| crystal | symmetry | method | result | observed |
|---|---|---|---|---|
| rhombohedral Ca2NTl | No. 166 | DFT-r2SCAN | phonon-limited resistivity at 300 K along the best direction in r2SCAN 98.48 μΩ cm; ratio of the highest to the lowest resistivity by direction in r2SCAN 25.38; phonon-limited resistivity at 77 K by Ziman's formula in r2SCAN 35.79 μΩ cm; rise of the phonon-limited resistivity with temperature at 300 K in r2SCAN 0.336 % per K; Drude lifetime of the electrons at 300 K in r2SCAN 3.5 fs; plasma energy in r2SCAN 3.09 eV | - |
| tetragonal InPd2SbZr2 | No. 122 | r2SCAN, averaged at 300 K | mean hole mass 1.02 mₑ | - |
| RaSr3 | Pm-3m | linear response in PBEsol | electron-phonon coupling λ 0.15 | - |
| orthorhombic BFHfO3 | No. 51 | DFT-HSE06 | net magnetic moment 0.00 μB/atom | - |
| CaGa2Br5Cl | P212121 | r2SCAN+rVV10 | net magnetic moment 0.00 μB/atom | - |
| tetragonal In2ReZr3 | No. 123 | DFT-r2SCAN | formation energy -0.37 eV/atom | - |
| rhombohedral Br3RbSn | No. 161 | r2SCAN+rVV10 with independent particles and HSE06's gap, at long wavelengths | long-wave birefringence by independent particles 0.086; long-wave refractive index by independent particles 2.08 | - |
| Mg2Zn3Ga | P63/mmc | r2SCAN, for the best-conducting or the mean polarisation | energy of the lowest plasmon for the best-conducting or the mean polarisation 12.83 eV | - |
| cubic F6MgTi | No. 225 | DFT-r2SCAN | volume 14.2 Å³/atom | - |
| GeNbS4 | P-3m1 | r2SCAN, for the best-conducting or the mean polarisation | photon energy at which transitions between bands give an ε2 of 1 for the best-conducting or the mean polarisation 0.57 eV | - |
| cubic AlCsO2 | No. 227 | DFT-r2SCAN | electronic permittivity 3.07; lowest optical vibration 74 cm⁻¹; highest vibration at Γ, with the longitudinal shift 920 cm⁻¹; width of negative permittivity between 770 and 1250 cm⁻¹ 70 cm⁻¹ | - |
| trigonal AlInO6Te | No. 149 | DFT-r2SCAN | density-of-states mass of the electrons 0.292 mₑ; electron mass in the lightest direction 0.291 mₑ; electron mass in the heaviest direction 0.312 mₑ; electrons' distance to the next band at their edge 4.50 eV; density-of-states mass of the holes 21.739 mₑ; hole mass in the lightest direction 2.105 mₑ | - |
| hexagonal GeHf2P | No. 194 | DFT-PBEsol | rise of the phonon-limited resistivity with temperature at 300 K 0.36 % per K | - |
| NaVMoO6 | P1 | DFT-r2SCAN | net magnetic moment 0.00 μB/atom | - |
| tetragonal Ga2Th | No. 141 | DFT-r2SCAN | net magnetic moment 0.00 μB/atom | - |
| monoclinic BiISe | No. 11 | r2SCAN+rVV10 | net magnetic moment 0.00 μB/atom | - |
| YCuCl | P-3m1 | optB86b-vdW | exfoliation energy 16.7 meV/Å² | - |
| NaSi3BO8 | P-1 | r2SCAN+rVV10 | lowest optical vibration at Γ 86 cm⁻¹; highest vibration at Γ, with the longitudinal shift 1257 cm⁻¹ | - |
| tetragonal AuIn4 | No. 124 | r2SCAN+rVV10 | net magnetic moment 0.00 μB/atom | - |
| orthorhombic BiMo2O8Tl | No. 23 | G0W0@r2SCAN (with r2SCAN's spin-orbit coupling added) | theoretical least direct gap by G0W0 with spin-orbit coupling 3.86 eV; theoretical excess of the least direct gap over the band gap by G0W0 with spin-orbit coupling 0.00 eV | - |
| IrSn2 | Fm-3m | DFT-r2SCAN | phonon-limited resistivity at 300 K along the best direction in r2SCAN 15.18 μΩ cm; ratio of the highest to the lowest resistivity by direction in r2SCAN 1; phonon-limited resistivity at 77 K by Ziman's formula in r2SCAN 2.91 μΩ cm; rise of the phonon-limited resistivity with temperature at 300 K in r2SCAN 0.35 % per K; Drude lifetime of the electrons at 300 K in r2SCAN 8.9 fs; plasma energy in r2SCAN 6.00 eV | - |
| monoclinic O2Si | No. 12 | DFT-r2SCAN | electronic permittivity 2.39 | O2Si (phase not stated): electronic permittivity = 2.3 (from n squared) |
| orthorhombic BaS3Sn | No. 62 | HSE06+D3 | theoretical least direct gap 1.97 eV; density 5.00 g/cm³; energy above competing phases -31 meV/atom | BaS3Sn (monoclinic): density = 4.14 g/cm³ (experimental) |
| Li2MgSn | F-43m | r2SCAN+rVV10 | density 3.39 g/cm³; energy above competing phases -4 meV/atom; cohesive energy 2.53 eV/atom; states at Fermi level 0.03 per eV per atom | - |
| Rb4PtZnO2 | C2/m | r2SCAN+rVV10 | density 5.02 g/cm³; energy above competing phases 162 meV/atom; cohesive energy 2.94 eV/atom | - |
| K2CdP2O7 | C2/c | DFT-r2SCAN | formation energy -2.34 eV/atom | - |
| trigonal Br6CeLi2 | No. 162 | the Bethe-Salpeter equation (on r2SCAN's bands) | binding energy of the lowest singlet exciton by the Bethe-Salpeter equation 1.166 eV; height of the first bright exciton above the lowest singlet 225 meV; total oscillator strength of the first bright exciton 0.20 per nm³; height of the lowest singlet exciton above the lowest triplet 3.9 meV | - |
| NaInTe2 | Pna21 | r2SCAN+rVV10 | formation energy -0.70 eV/atom | - |
| tetragonal BeHNi2 | No. 119 | DFT-r2SCAN | volume 7.7 Å³/atom | - |
| hexagonal Ba2BiCaP | No. 187 | DFT-r2SCAN | density 4.85 g/cm³; cohesive energy 3.41 eV/atom | - |
| tetragonal H4Li4PdPt3 | No. 123 | vdW-DF-cx | density 10.32 g/cm³; energy above competing phases 28 meV/atom | - |
| hexagonal BrGaSe | No. 186 | HSE06+D3 | theoretical least direct gap 2.70 eV; density 4.77 g/cm³; energy above competing phases 12 meV/atom | BrGaSe (phase not stated): density = 3.96 g/cm³ |